Computed values

* ordered Cd₀.₂₅Mg₀.₅Zn₀.₂₅S in P3m1, No. 156, ordered, space group P3m1, 30% unlike pairs: r²SCAN energy relative to the P3m1 order with 20% unlike pairs 0.062 meV/atom